{"formula": "gas-phase dissociative ionization e⁻ + AlMe3(CO) → AlMe3⁺ + CO + 2 e⁻", "xc": "PBE0-D3(BJ)//ωB97X-D3(BJ)", "remark": "not checked against measurements", "thermochemical threshold at 0 K [eV]": 9.09}
{"formula": "gas-phase ion-pair formation e⁻ + GeCl3(NEt2) → GeCl2(NEt2)⁺ + Cl⁻ + e⁻", "xc": "B2GP-PLYP-D3(BJ)//ωB97X-D3(BJ)", "remark": "not checked against measurements", "thermochemical threshold at 0 K [eV]": 7.37}
{"formula": "gas-phase dissociative electron attachment e⁻ + NiF(dmamp) → NiF⁻ + dmamp", "case": "dmamp: 1-dimethylamino-2-methyl-2-propoxo", "xc": "ωB97M-V//ωB97X-D3(BJ)", "remark": "not checked against measurements; a ground state's spin is unsure; an electronic state is unsure", "thermochemical threshold at 0 K [eV]": 3.12}
{"formula": "the gas-phase dissociative ionization e⁻ + MoCl3Br2 → MoCl2Br2⁺ + Cl + 2 e⁻", "xc": "ωB97M-V//ωB97X-D3(BJ)", "remark": "not checked against measurements", "thermochemical threshold at 0 K [eV]": 10.47}
{"formula": "the gas-phase dissociative ionization e⁻ + NsBu2 → CH3CHNCH(CH3)CH2CH3 + C2H5⁺ + 2 e⁻", "case": "parent molecule: di-sec-butylaminyl radical", "xc": "r²SCAN-D4//ωB97X-D3(BJ)", "remark": "not checked against measurements", "thermochemical threshold at 0 K [eV]": 9.02}
{"formula": "electron-induced ionization and fragmentation of an isolated Li(OAc) molecule into atomic lithium and a rearranged OAc⁺ ion (2 outgoing electrons)", "xc": "ωB97M-V//ωB97X-D3(BJ)", "remark": "not checked against measurements", "thermochemical threshold at 0 K [eV]": 12.88}
{"formula": "ion-pair production in the gas phase (e + GeBr3I → GeBr2I⁺ + Br⁻ + e)", "xc": "CCSD(T)//ωB97X-D3(BJ)", "remark": "not checked against measurements", "thermochemical threshold at 0 K [eV]": 7.63}
{"formula": "gas-phase dissociative electron attachment e⁻ + c-C4HF7 → C4HF6 (SMILES F[C]1C(F)C(F)(F)C1(F)F) + F⁻", "case": "parent molecule: heptafluorocyclobutane", "xc": "ωB97M-V//ωB97X-D3(BJ)", "remark": "not checked against measurements", "thermochemical threshold at 0 K [eV]": 1.59}
{"formula": "the gas-phase dissociative ionization e⁻ + BCl(OH) → BCl⁺ + OH + 2 e⁻", "xc": "B2GP-PLYP-D3(BJ)//ωB97X-D3(BJ)", "remark": "not checked against measurements", "thermochemical threshold at 0 K [eV]": 14.44}
{"formula": "gas-phase dissociative ionization e⁻ + GaMe2(NC4H8) → GaMe2⁺ + NC4H8 + 2 e⁻", "case": "ligand: pyrrolidino", "xc": "ωB97M-V//ωB97X-D3(BJ)", "remark": "not checked against measurements", "thermochemical threshold at 0 K [eV]": 9.23}
{"formula": "gas-phase dissociative ionization e⁻ + TiCp(OH)2 → TiCp(OH)⁺ + OH + 2 e⁻", "xc": "PBE0-D3(BJ)//ωB97X-D3(BJ)", "remark": "not checked against measurements", "thermochemical threshold at 0 K [eV]": 10.80}
{"formula": "ion-pair production in the gas phase (e + SeO2F → SeO2⁺ + F⁻ + e)", "xc": "B2GP-PLYP-D3(BJ)//ωB97X-D3(BJ)", "remark": "not checked against measurements", "thermochemical threshold at 0 K [eV]": 10.07}
{"formula": "gas-phase dissociative electron attachment e⁻ + RhCp(PF3) → RhCp⁻ + PF3", "xc": "PBE0-D3(BJ)//ωB97X-D3(BJ)", "remark": "not checked against measurements; a ground state's spin is unsure", "thermochemical threshold at 0 K [eV]": 1.30}
{"formula": "the gas-phase dissociative electron attachment e⁻ + IrO2(OH) → IrO2⁻ + OH", "xc": "PBE0-D3(BJ)//ωB97X-D3(BJ)", "remark": "not checked against measurements", "thermochemical threshold at 0 K [eV]": 0.09}
{"formula": "Te⁻ + F channel of DEA to gaseous TeF", "xc": "B2GP-PLYP-D3(BJ)//ωB97X-D3(BJ)", "remark": "not checked against measurements", "thermochemical threshold at 0 K [eV]": 1.60}
{"formula": "the gas-phase dissociative electron attachment e⁻ + AlMe2(iBu) → AlMe2 + iBu⁻", "xc": "ωB97M-V//ωB97X-D3(BJ)", "remark": "not checked against measurements", "thermochemical threshold at 0 K [eV]": 3.40}
{"formula": "gas-phase dissociative electron attachment e⁻ + TiCl3(OPh) → TiCl2(OPh)⁻ + Cl", "xc": "B2GP-PLYP-D3(BJ)//ωB97X-D3(BJ)", "remark": "not checked against measurements", "thermochemical threshold at 0 K [eV]": 2.52}
{"formula": "the gas-phase dissociative electron attachment e⁻ + WCl2Br3 → WCl2Br2 + Br⁻", "xc": "ωB97M-V//ωB97X-D3(BJ)", "remark": "not checked against measurements", "thermochemical threshold at 0 K [eV]": -1.37}
{"formula": "the gas-phase ion-pair formation e⁻ + AlMe2(OH2) → AlMe2⁻ + H2O⁺ + e⁻", "xc": "PBE0-D3(BJ)//ωB97X-D3(BJ)", "remark": "not checked against measurements", "thermochemical threshold at 0 K [eV]": 12.14}
{"formula": "the gas-phase dissociative electron attachment e⁻ + SbMe2(NCO) → SbMe2 + NCO⁻", "xc": "r²SCAN-D4//ωB97X-D3(BJ)", "remark": "not checked against measurements", "thermochemical threshold at 0 K [eV]": 0.05}
{"formula": "dissociative electron attachment to gas-phase CFBr yielding F⁻ and CBr", "xc": "r²SCAN-D4//ωB97X-D3(BJ)", "remark": "not checked against measurements", "thermochemical threshold at 0 K [eV]": 1.71}
{"formula": "gas-phase ion-pair formation e⁻ + AlH2Me → AlH2⁺ + CH3⁻ + e⁻", "xc": "PBE0-D3(BJ)//ωB97X-D3(BJ)", "remark": "not checked against measurements", "thermochemical threshold at 0 K [eV]": 10.64}
{"formula": "ion-pair production in the gas phase (e + PtCl(CO)2 → Pt(CO)2⁺ + Cl⁻ + e)", "xc": "PBE0-D3(BJ)//ωB97X-D3(BJ)", "remark": "not checked against measurements", "thermochemical threshold at 0 K [eV]": 7.65}
{"formula": "the gas-phase dissociative ionization e⁻ + IrOI → IrI + O⁺ + 2 e⁻", "xc": "CCSD(T)//ωB97X-D3(BJ)", "remark": "not checked against measurements; a large triples correction; a ground state's spin is unsure", "thermochemical threshold at 0 K [eV]": 18.55}
{"formula": "Mg(NH2)⁺ formation from gas-phase MgI(NH2) (e⁻ + MgI(NH2) → Mg(NH2)⁺ + I + 2e⁻)", "xc": "CCSD(T)//ωB97X-D3(BJ)", "remark": "not checked against measurements", "thermochemical threshold at 0 K [eV]": 10.57}
{"formula": "the gas-phase dissociative ionization e⁻ + InClBr → InCl + Br⁺ + 2 e⁻", "xc": "B2GP-PLYP-D3(BJ)//ωB97X-D3(BJ)", "remark": "not checked against measurements", "thermochemical threshold at 0 K [eV]": 13.00}
{"formula": "the gas-phase dissociative ionization e⁻ + Ni(CO)(PH3) → Ni(CO) + PH3⁺ + 2 e⁻", "xc": "r²SCAN-D4//ωB97X-D3(BJ)", "remark": "not checked against measurements", "thermochemical threshold at 0 K [eV]": 11.39}
{"formula": "gas-phase dissociative electron attachment e⁻ + InCl2(dmae) → InCl2 + dmae⁻", "case": "dmae: 2-dimethylaminoethoxo", "xc": "r²SCAN-D4//ωB97X-D3(BJ)", "remark": "not checked against measurements", "thermochemical threshold at 0 K [eV]": 2.07}
{"formula": "gas-phase DEA pathway from C2HF5 to the fragment anion CHF2⁻ and its neutral counterpart CF3", "case": "parent molecule: pentafluoroethane", "xc": "PBE0-D3(BJ)//ωB97X-D3(BJ)", "remark": "not checked against measurements", "thermochemical threshold at 0 K [eV]": 3.38}
{"formula": "the gas-phase dissociative electron attachment e⁻ + AlOCl2 → AlOCl⁻ + Cl", "xc": "ωB97M-V//ωB97X-D3(BJ)", "remark": "not checked against measurements", "thermochemical threshold at 0 K [eV]": 1.70}
{"formula": "dissociative electron ionisation of an isolated InF(NH2) molecule giving neutral In(NH2), F⁺ and 2 outgoing electrons", "xc": "CCSD(T)//ωB97X-D3(BJ)", "remark": "not checked against measurements", "thermochemical threshold at 0 K [eV]": 20.42}
{"formula": "the gas-phase dissociative ionization e⁻ + WF5(SH) → WF4(SH) + F⁺ + 2 e⁻", "xc": "r²SCAN-D4//ωB97X-D3(BJ)", "remark": "not checked against measurements", "thermochemical threshold at 0 K [eV]": 22.04}